compound	case	functional	remark	core-level Ga 2p binding-energy shift (relative to its element's mean in the defect-free film) [eV]
amorphous-phase Ga<sub>2</sub>O<sub>3</sub>	Ga atom (with a share of the trapped electrons; neighbours O at 1.93, 1.96, 1.98 and 1.98 Å; nearest metal Ga at 2.53 Å; 1.55 Å from the defect) at an O vacancy (charge 0; the missing O was bonded to 3 Ga; nearest metals Ga at 1.4 Å, Ga at 1.5 Å, Ga at 2.3 Å, Ga at 3.3 Å and Ga at 3.3 Å)	LAK ΔSCF on r2SCAN geometries	not checked against measurements; a learned potential made the glass	-0.32